compound	space group	system	theory	remark	result
amorphous Si3N4 with 4.3 NH2 and 4.3 NH per 100 Å² of surface	-	Mo(CO)6 adsorbed on a full inhibitor layer of hexafluoroacetylacetone (enol) (bound by Hhfac + NH2* → C5HO2F6* + NH3; 1.7 per nm²), 1.16 nm² supercell	transition-state theory on r2SCAN+rVV10	not checked against measurements; one patch of a glass that a learned potential made; the slab has a lower form; with estimated vibrations	Arrhenius activation energy of molecular desorption (250 °C) 0.41 eV; log10 of the prefactor of molecular desorption in s⁻¹ (250 °C) 16.4; log10 of the rate constant of molecular desorption in s⁻¹ (150 °C) 11.5; log10 of the rate constant of molecular desorption in s⁻¹ (250 °C) 12.4; log10 of the rate constant of molecular desorption in s⁻¹ (350 °C) 13.1
reaction C2H2* → 2 CH* on Al-terminated γ-TiAl(110)	-	-	harmonic transition-state theory on RPBE//rev-vdW-DF2	-	log10 of the forward rate constant in s⁻¹ (200 °C) 10.0; log10 of the forward rate constant in s⁻¹ (300 °C) 10.6; log10 of the forward rate constant in s⁻¹ (400 °C) 11.0; log10 of the backward rate constant in s⁻¹ (300 °C, per site at unit coverages) 5.9; log10 of the reaction probability per collision from the gas (300 °C) 0.0
gaseous YCl2(SMe)	-	name: dichloro(methanethiolato)yttrium	binary-encounter-Bethe (BEB) theory on Hartree-Fock orbitals with an ωB97M-V threshold	not checked against measurements; Hartree-Fock's electronic state may differ from DFT's	total electron-impact ionization cross section at 70 eV 16.7 Å²; total electron-impact ionization cross section at 100 eV 15.9 Å²; total electron-impact ionization cross section at 200 eV 12.3 Å²; total electron-impact ionization cross section at 500 eV 7.01 Å²; total electron-impact ionization cross section at 1000 eV 4.21 Å²
gas-phase F-loss channel [SiFClBr]⁺ → [SiClBr]⁺ + F	-	-	ωB97M-V//ωB97X-D3(BJ)	not checked against measurements	dissociation energy at 0 K 5.99 eV
Si(111) with a monolayer of H (one on each outermost Si atom)	-	etch step (*Si)SiF3 + HCl(g) → *SiH + SiClF3(g) (HCl breaking the last Si-Si back bond), 1.15 nm² surface cell	transition-state theory on HSE06-D3(BJ)//r2SCAN+rVV10	r2SCAN+rVV10 missed its lab check on barriers	log10 of the rate of crossing the barrier in s⁻¹ (from the gas at 1 Torr, per free site, 25 °C) -23.6; log10 of the rate of crossing the barrier in s⁻¹ (from the gas at 1 Torr, per free site, 250 °C) -12.4; log10 of the rate of crossing the barrier in s⁻¹ (from the gas at 1 Torr, per free site, 600 °C) -6.4; log10 of the rate constant of crossing the barrier in s⁻¹ (from the adsorbed state, 25 °C) -17.6; log10 of the rate constant of crossing the barrier in s⁻¹ (from the adsorbed state, 250 °C) -5.3
gas-phase ion-pair formation e⁻ + AlMe(OSiMe3) → AlMe⁺ + OSiMe3⁻ + e⁻	-	-	CCSD(T)//ωB97X-D3(BJ)	not checked against measurements	thermochemical threshold energy at 0 K 9.07 eV
hexagonal gallium(III) nitride	-	Si–N defect pair (Si(Ga)–N(i)), charge 0, Cs symmetry, local vibrational mode: the 9th highest of 11, in a phonon gap	r²SCAN	-	share of the mode's kinetic energy (on a nearby Ga, the higher in share of 2 such) 0.04; share of the mode's kinetic energy (on a nearby Ga, the lower in share of 2 such) 0.04; share of the mode's kinetic energy (on an N 1.45 Å from the defect's N) 0.03; angle of the motion from the c axis (for the defect's Si) 66 degrees
scandium trialuminide	Pm-3m	vacant Sc site (Va(Sc))	r2SCAN + dilute-defect thermodynamics	this method missed its lab check on diffusion in compounds	effective (Arrhenius) formation energy at 300 °C (stoichiometric crystal) 1.27 eV; effective (Arrhenius) formation energy at 300 °C (0.2 at.% excess Al) -0.01 eV; effective (Arrhenius) formation energy at 300 °C (0.2 at.% excess Sc) 2.59 eV
hexagonal lanthana	-	Zn substitutional on La (Zn(La)), total spin moment of 1 μB in the 0 charge state and 0 μB in the -1 charge state	r²SCAN	the same atoms are lower as another defect; the host itself traps this carrier about as well; this method missed its lab check	transition level above valence band (0/-1) 0.13 eV; transition level below conduction band (0/-1) 4.09 eV
amorphous InGaZnO4 (a-InGaZnO4)	-	O atom (bonded to 3 In and 1 Zn; 3.43 Å from the defect) at an O vacancy (charge +2; the missing O was bonded to 3 In and 1 Zn; nearest metals In at 2.2 Å, Zn at 2.3 Å, In at 2.4 Å, In at 2.6 Å and Ga at 3.1 Å)	LAK on r2SCAN geometries	such values missed their lab check; a learned potential made the glass	quadrupole coupling C_Q of ¹⁷O -3.47 MHz
gas-phase reaction Si(NEt2)4 + H2S → Si(NEt2)3(SH) + HNEt2	-	-	transition-state theory on PBE0-D3(BJ)	not checked against measurements; the barrier from the reactants' complex may be much higher	log10 of the rate per molecule in s⁻¹ under 100 Pa of the co-reactant (200 °C) -17.4; log10 of the rate per molecule in s⁻¹ under 100 Pa of the co-reactant (300 °C) -14.1; log10 of the rate per molecule in s⁻¹ under 100 Pa of the co-reactant (400 °C) -11.8
Al2O3 (amorphous, bare surface)	-	aniline adsorbed, 1.11 nm² supercell	r2SCAN+rVV10	one patch of a glass that a learned potential made	molecular adsorption energy (negative if bound) -1.79 eV
gaseous TiCl4(OH2)	-	name: aquatetrachlorotitanium	PBE0-D3(BJ)//ωB97X-D3(BJ)	not checked against measurements	vertical ionization energy 10.76 eV; adiabatic ionization energy 9.89 eV; vertical electron affinity 2.22 eV; adiabatic electron affinity 2.83 eV; anion vertical detachment energy 3.33 eV
interstitial oxygen in the asymmetric (2 -3 5)/(-1 0 -1) boundary with 104° misorientation in MnP-structured NiSi	-	site 49 of 156, sorted from most to least stable with an ML potential, 0.79 solute atoms nm⁻²	PBEsol + Landauer transport	the same calculation in r2SCAN missed its lab check on pure metals' clean boundaries; may depend on the cell's size; may not be converged	specific resistance added to the clean boundary's 0.1 fΩ m²; specific resistance 1.95 fΩ m²; mean electron reflection probability (incident from the (2 -3 5) grain) 52.4 %; mean electron reflection probability (incident from the (-1 0 -1) grain) 56.0 %; Landauer conductance per area 0.2779 ×10¹⁵ S/m²
Pd2Si	P-62m	0.2 at.% excess Pd	RPBE + transition-state theory with r2SCAN vibrations	the same calculation in r2SCAN missed its lab check on diffusion in compounds; may not be converged with the cell's size; the crystal distorts easily, so it may depend on the cell; a lower path may exist	Arrhenius activation energy at 300 °C of the net-transport (not tracer) diffusivity of whole formula units (along c) 0.54 eV
amorphous Ga2O3 (a-Ga2O3)	-	H atom (neighbours Ga at 1.56 Å (which has 3 O), Ga at 2.04 Å (3 O); nearest O at 2.55 and 2.56 Å) at an O vacancy holding one H (charge -1; as H on metal; the missing O was bonded to 3 Ga; nearest metals Ga at 1.5 Å, Ga at 1.7 Å, Ga at 2.2 Å, Ga at 2.9 Å and Ga at 3.4 Å)	LAK on r2SCAN geometries	such values missed their lab check, which had only other elements; a learned potential made the glass; metals trap two of the electrons, and in HSE06 such forms are almost never as stable as charge +1; includes a lasting rearrangement of the glass	quadrupole coupling C_Q of ²H 0.083 MHz; field-gradient asymmetry η 0.16
gaseous ScCl2I	-	name: dichloroiodoscandium	B2GP-PLYP-D3(BJ)//ωB97X-D3(BJ)	not checked against measurements	vertical ionization energy 9.99 eV; adiabatic ionization energy 9.69 eV; adiabatic electron affinity 1.92 eV
gaseous TeOF⁺	-	singlet, cation of: fluorooxotellurium	ωB97X-D3(BJ)	-	zero-point energy 0.126 eV
calcium–tellurium neutral-atom pair in isolation	-	lowest-energy state found, zero impact parameter, as a function of c.m. collision energy	scalar-relativistic LDA	not checked against measurements	distance of closest approach (at 1 eV) 1.981 Å; distance of closest approach (at 3 eV) 1.898 Å; distance of closest approach (at 10 eV) 1.712 Å; distance of closest approach (at 30 eV) 1.452 Å; distance of closest approach (at 100 eV) 1.145 Å; distance of closest approach (at 300 eV) 0.859 Å
phosphosilicate glass (PSG) with P:Si = 1:8 (Si32P4O74 model)	-	one Xe atom	transition-state theory on r2SCAN+rVV10	not checked against measurements; the glass is a bond-switching model; uncertain by an order of magnitude or more; a real film may be far more permeable; in some cells the gas only turns or shifts at the saddle, or counted from a lower form of the glass	log10 of the permeability in mol/(m s Pa) (dilute gas, 25 °C, median over 5 cells) -53.9; log10 of the permeability in mol/(m s Pa) (dilute gas, 200 °C, median over 5 cells) -39.4; log10 of the permeability in mol/(m s Pa) (dilute gas, 400 °C, median over 5 cells) -32.0; log10 of the permeability in mol/(m s Pa) (dilute gas, 900 °C, median over 5 cells) -24.5
Cl_O defect in a-In-Zn-O (In/Zn = 1/2)	-	O site, originally CN = 4 with r(O–Zn) = 2.02, 2.04 Å and r(O–In) = 2.09, 2.16 Å, E_C − E_F = 0, w.r.t. ½Cl2 and ½O2	HSE06 (relaxed in HSE06)	a learned potential made the glass; not checked against measurements; one site in one model	formation energy (charge +1) 1.46 eV; formation energy (charge -1) 3.93 eV
gas-phase reaction CoCp(CO) + SiH3NHSiH3 → CoH(N(SiH3)2)Cp(CO)	-	second reactant: a molecular model of an imide bridge; surface modeled: silicon nitride	ωB97X-D3(BJ)	-	reaction entropy at 298 K and 1 bar -204.2 J/(mol K); zero-point contribution to the reaction enthalpy 3.8 kJ/mol
Cu2O(100) with 5.6 bridging OH per nm² (a model of copper's native oxide)	-	reaction Ru(tmm)(CO)3 → Ru(tmm)(CO)2* + CO (Ru(tmm)(CO)3 = tricarbonyl(trimethylenemethane)ruthenium) at a full inhibitor layer of acetic acid (bound by AcOH + OH* → C2H3O2* + H2O; 5.6 per nm²), less one molecule per cell,, 1.43 nm² cell	HSE06-D3(BJ)//r2SCAN+rVV10	not checked against measurements	transition-state energy (relative to the separated reactants) 2.17 eV; activation barrier (from the adsorbed state) 2.88 eV; shift of the transition-state energy by the inhibitor (inhibited less uninhibited surface, each at its best site) 1.14 eV; reaction energy (from the separated reactants to the adsorbed products) 2.08 eV; reaction energy (from the separated reactants to the separated products) 1.70 eV
protolysis transition state (PtCl2(CO)2 + CH3CH(CH3)OH → Pt(CH3CH(CH3)O)Cl(CO)2 + HCl, gas phase)	-	reaction step 2 of 2 on the singlet potential energy surface	ωB97X-D3(BJ)	-	magnitude of the imaginary frequency 23 cm-1; total Hirshfeld charge on the first reactant's atoms 0.10 e